[HSE06] In-site Cu near the a-HfO2/a-In3GaZn2O8 interface, 0.6 Å into the amorphous In3GaZn2O8 from interface 2, at a site bonded to 6 O (remark: one site in one model; includes a wider rearrangement of the stack; involves a charge at which the stack's own anions bond to each other; not converged with the cell's size): transition level above valence band of amorphous In3GaZn2O8 (+1/0) = 1.08 eV, transition level below conduction band of amorphous In3GaZn2O8 (+1/0) = 1.19 eV, transition level above valence band of amorphous HfO2 (+1/0) = 1.07 eV, transition level below conduction band of amorphous HfO2 (+1/0) = 4.49 eV